Compound; Symmetry; Case; Functional; Result
Y2C electride; -; +3% shear strain between [11-20] and [1-100]; r2SCAN+SOC; "density of electronic states g(E) within roughly 0.2 eV on either side of the Fermi level 0.764 states/eV per atom; average Fermi velocity 2.326 10⁵ m/s"
ScHfAl; P4/nmm, No. 129; -; HSEsol+SOC; density of electronic states g(E) within roughly 0.2 eV on either side of the Fermi level 0.679 states/eV per atom
ScRuNiAl; F-43m, No. 216; -; PBEsol; "density of electronic states g(E) within roughly 0.2 eV on either side of the Fermi level 0.268 states/eV per atom; average Fermi velocity 3.557 10⁵ m/s; VRH shear modulus G 82.90 GPa; E_Hill 213.1 GPa; second-order elastic constant C11 271.4 GPa; second-order elastic constant C12 112.5 GPa"
AuGaO2; R-3m, No. 166; at 5 GPa; LDA; density of electronic states g(E) within roughly 0.2 eV on either side of the Fermi level 0.061 states/eV per atom